First-principles data

formula & case & theory & remark & log10 of the reverse rate constant in s⁻¹ at 250 °C \\
\hline
Cu(111) (clean surface) & reaction Ru(tmm)(CO)3 → Ru(tmm)(CO)2* + CO* (Ru(tmm)(CO)3 = tricarbonyl(trimethylenemethane)ruthenium) at a full inhibitor layer of diethyl sulfide (bound by Et2S → C4H9S* + ½ H2; 2.7 per nm²), less one molecule per cell,, 1.48 nm² cell, gas at 10 Pa & transition-state theory on r2SCAN+rVV10 & not checked against measurements; the inhibitors move aside, over an unknown barrier; with estimated vibrations & 7.0 \\
Ru(0001) (clean surface) & reaction C2H5S* → C2H5* + S* at a full inhibitor layer of diethyl sulfide (bound by Et2S → C2H5S* + C2H5*; 2.5 per nm²), 1.57 nm² cell & transition-state theory on r2SCAN+rVV10 & this method missed its lab check on layers' densities and losses; the products may lie far above their lowest places; with estimated vibrations & 3.2 \\